DFT results

- C2 adsorbed on Ru(10-11): optB88-vdW//rev-vdW-DF2 (remark: the same calculation in rev-vdW-DF2 missed its lab check) formation energy (against CH4(g) and H2(g)) 2.73 eV